Simulation summary

| Compound | Space group | Case | Functional | Remark | Result |
|---|---|---|---|---|---|
| magnesium antimonate (MgSb2O6) | P42/mnm | neutral O vacancy (V_O) (site 2 of 2), 36-atom supercell, referenced to the pure elements | r2SCAN meta-GGA | - | E_f 4.18 eV |
| Mo3 O12 W1 | Cm | - | rev-vdW-DF2 | doubtful | effective mass of electrons 0.84 m_0 |
| WC-type vanadium mononitride | - | - | DFT (PBE) | doubtful | mean density of states in a window of roughly ±0.2 eV centred on EF 0.157 states/eV per atom |
| gold (Au) | - | (111) thin film, about 12 Å thick, with nickel in place of the outermost gold | DFT (PBEsol) | - | mean nearest-neighbour (NN) spacing 2.664 Å; nearest-neighbour separation between a substitutional atom and the host film 2.605 Å |